Computed values

Crystal	Space group	Functional	Remark	Result
Ag$_{16}$Cd$_7$GaMoSi$_7$Te$_8$Se$_{24}$	Cm	r2SCAN+rVV10	the magnetic order is undecided	magnetic moment per atom 0.00 μB/atom
BiW$_2$Se$_4$Br$_3$	P312	HSE06	-	calculated direct band gap 1.79 eV